First-principles data

According to r²SCAN+rVV10, the (100) monoclinic SnGe surface in C2/m, No. 12 (16.1 Å thick film) has a density of states within about 0.2 eV of the Fermi energy of 0.406 states/eV per atom.

At the r²SCAN+rVV10 level, Bi substituting for Se (site 1 of 4) in WMoSe2Te2 in P3m1 (1 in 16) shows a unit cell dimension a of 3.427 Å, a unit-cell parameter c of 27.45 Å, a mean dopant–neighbour distance over the 3 closest atoms of 2.852 Å and an atomic volume change ΔΩ/Ω_0 of 0.977 %.

According to PBE0, a neutral V(O) center (next to 1 Ti) in monoclinic HfGeZrTiO8 in C2, No. 5 (24 atoms per supercell) has a theoretical largest energy gap near the Fermi level of 2.981 eV and a theoretical occupied-unoccupied gap of 2.358 eV.

At the PET-OMAD-S (machine-learned potential) level, the (010) surface of CaMgSi in Pnma (11.0 Å film) shows a surface formation energy of 1.04 J/m^2.

According to TPSS, the (110) thortveitite-type Cd2V2O7 surface (11.1 Å thick film) (remark: doubtful: it includes the strain energy of another functional's geometry) has a surface formation energy of 0.35 J/m^2.

At the GGA-PBE level, the (010) monoclinic NiCu5 surface in C2/m, No. 12 (11.3 Å thick film) shows an E_vac − E_F of 4.62 eV.

According to r²SCAN, the (010) surface of PtCu2 in P21/m (4.0 Å film) has a surface formation energy of 1.97 J/m^2.

According to MEAM (force field), the (001) face-centered cubic Rh surface (11.5 Å thick film) has a surface formation energy of 2.91 J/m^2.